Simulation summary

## Si(111), with one H on each top Si atom, etch step (*Si)3Si• + CH3Cl(g) → (*Si)3SiCl + CH3(g) (the dangling bond taking Cl from CH3Cl), 1.15 nm² cell
transition-state theory on HSE06-D3(BJ)//r2SCAN+rVV10 results
remark: this method missed its lab check on barriers; semilocal DFT tends to lower or remove radicals' barriers
log10 of the forward rate per vacant site (s⁻¹) from the gas at a reactant partial pressure of 1 Torr and 25 °C: 0.1
log10 of the forward rate per vacant site (s⁻¹) from the gas at a reactant partial pressure of 1 Torr and 250 °C: 1.6
log10 of the forward rate per vacant site (s⁻¹) from the gas at a reactant partial pressure of 1 Torr and 600 °C: 2.7
log10 k (k in s⁻¹, reaction from the adsorbed state, 25 °C): 5.6
log10 k (k in s⁻¹, reaction from the adsorbed state, 250 °C): 8.5
log10 k (k in s⁻¹, reaction from the adsorbed state, 600 °C): 10.1